Bi4SOSe2Cl4 (Cm), +4.5% uniaxial strain along [001] by r2SCAN+D3(BJ) -> strain energy 3.415 meV per atom, uniaxial stress (tension positive) 0.914 GPa